Computed values

formula; symmetry; case; functional; remark; result
PbSnSTe; R3m; under biaxial strain of +2.4% in the (11-20) plane, other dimensions fixed; revPBE; -; "strain energy per atom 6.323 meV atom⁻¹; average in-plane normal stress (+ tensile, − compressive) 1.238 GPa"
Fe₂CoPd; P4/mmm; +1.5% shear deformation between [100] and [001]; EAM (force field); -; "strain energy per atom 0.728 meV atom⁻¹; shearing stress 1.244 GPa"
nickel orthosilicate; Fd-3m; under biaxial strain of +2.4% in the (111) plane, other dimensions fixed; rigid-ion Morse (force field); -; "strain energy per atom 15.13 meV atom⁻¹; average in-plane normal stress (+ tensile, − compressive) 10.01 GPa"
ordered In₀.₈Ga₀.₂Sb; Imm2; uniaxially strained by -2.4% along [001]; r2SCAN meta-GGA; -; "strain energy per atom 2.642 meV atom⁻¹; stress along the uniaxial loading direction (positive for tension) -1.005 GPa"
FeCoB; Amm2; uniaxially strained by -1.5% along [100]; PET-OMat-S (machine-learned potential); -; "strain energy per atom 1.951 meV atom⁻¹; stress along the uniaxial loading direction (positive for tension) -4.757 GPa"
Bi2S3; -; sheet, +6% uniaxial strain along a shortest lattice vector; DFT (PBE); -; "strain energy per atom 19.86 meV atom⁻¹; σ2D (uniaxial, tensile positive) 3.685 N/m"
ordered Si₀.₅Sn₀.₅; Imm2; under biaxial strain of +2.4% in the (001) plane; MACE-MPA-0+D3(BJ) (machine-learned potential); -; "strain energy per atom 6.133 meV atom⁻¹; average in-plane normal stress (+ tensile, − compressive) 1.494 GPa"
E-phase TiNiSi; -; under biaxial strain of +3% in the (001) plane, other dimensions fixed; CHGNet 0.3.0 (machine-learned potential); -; "strain energy per atom 20.70 meV atom⁻¹; average in-plane normal stress (+ tensile, − compressive) 8.293 GPa"
ordered W₀.₂₅Mo₀.₇₅O₃; Pm; under biaxial strain of +2.4% in the (001) plane, other dimensions fixed; rVV10; -; "strain energy per atom 11.78 meV atom⁻¹; average in-plane normal stress (+ tensile, − compressive) 5.537 GPa"
CuFeI₄; Cm; under biaxial strain of -4.5% in the (001) plane, other dimensions fixed; DFT-LDA; doubtful; "strain energy per atom 33.08 meV atom⁻¹; average in-plane normal stress (+ tensile, − compressive) -4.898 GPa"
Sr2HfSnO6; P4/m; +0.8% uniaxial strain along [100]; SevenNet-0 (machine-learned potential); -; "strain energy per atom 0.507 meV atom⁻¹; stress along the uniaxial loading direction (positive for tension) 1.466 GPa"
Pb₃Se₂Te; Immm; uniaxially strained by -1.6% along [010]; GFN1-xTB (tight binding); -; "strain energy per atom 6.892 meV atom⁻¹; stress along the uniaxial loading direction (positive for tension) -5.150 GPa"
rhombohedral barium titanate; -; uniaxially strained by +1.6% along [0001]; rigid-ion Morse (force field); doubtful; "strain energy per atom 3.067 meV atom⁻¹; stress along the uniaxial loading direction (positive for tension) 4.798 GPa"
Sn2TeSSe2; -; sheet, +0.75% biaxial strain in its plane; MACE-MPA-0 (machine-learned potential); -; "strain energy per atom 1.006 meV atom⁻¹; average in-plane stress σ2D (+ tensile, − compressive) 0.483 N/m"
ordered Sr₀.₅Ca₀.₅RuO₃; Imm2; uniaxially strained by -0.75% along [100]; SevenNet-l3i5 (machine-learned potential); -; "strain energy per atom 0.310 meV atom⁻¹; stress along the uniaxial loading direction (positive for tension) -1.099 GPa"
MgZnSi2As4; I-4; -2.4% uniaxial strain along [110]; MACE-MPA-0 (machine-learned potential); -; "strain energy per atom 3.056 meV atom⁻¹; stress along the uniaxial loading direction (positive for tension) -1.768 GPa"